Calculated properties

amorphous Mg0.7Hf0.3O1.3 on monolayer MoS2 was studied in dielectric-dependent PBE0 (remark: a learned potential made the glass; this method failed its lab check), where its computed insulator gap equals 5.996 eV.
Within dielectric-dependent PBE0, the Zr0.6Tm0.4O1.54N0.17/Si interface (remark: a learned potential made the glass; this method failed its lab check; 4f levels left out) is found to have a computed insulator gap of 4.985 eV.
Within dielectric-dependent PBE0, the Zr0.6Sn0.4O2/GaN interface (remark: a learned potential made the glass) is found to have a computed insulator gap of 4.631 eV.
Within dielectric-dependent PBE0, the Be2Ta2O7/GaN interface (remark: a learned potential made the glass) is found to have a computed insulator gap of 6.199 eV.
amorphous Al0.8Zr0.2O1.37N0.15 on GaN was studied in dielectric-dependent PBE0 (remark: a learned potential made the glass), where its computed insulator gap equals 6.147 eV.
Within dielectric-dependent PBE0, the Si0.7Ta0.3O1.31N0.56/GaN interface (remark: a learned potential made the glass) is found to have a computed insulator gap of 5.560 eV.
Within dielectric-dependent PBE0, the Sc0.8Si0.2O1.16N0.29/GaN interface (remark: a learned potential made the glass) is found to have a computed insulator gap of 4.849 eV.
the Pr0.6Al0.4O1.5/GaN interface was studied in dielectric-dependent PBE0 (remark: a learned potential made the glass; 4f levels left out), where its computed insulator gap equals 5.752 eV.